Computed values

With r2SCAN molecular dynamics, we obtain for the recoil ejection of H from the surface of initially bare Si(100), with buckled dimers (p(2×2)), then modified (added HCl: 6.8 per nm²) (kick along the outward normal to the H atom, which has 1 H-Si bond to the surface and lies 1.87 Å below the highest atom, 1.18 nm² cell at 0 K, one trajectory after a recoil of 3.861 eV) a magnetisation integrated within the H's atomic spheres at t = 2.1 fs of 0.00 Bohr magnetons, a magnetisation integrated within the H's atomic spheres at t = 4.93 fs of 0.00 Bohr magnetons, a magnetisation integrated within the H's atomic spheres at t = 9.61 fs of 0.32 Bohr magnetons, a magnetisation integrated within the H's atomic spheres at t = 18.1 fs of 0.36 Bohr magnetons, a magnetisation integrated within the H's atomic spheres at t = 29.1 fs of 0.38 Bohr magnetons and a magnetisation integrated within the H's atomic spheres at t = 40.05 fs of 0.38 Bohr magnetons.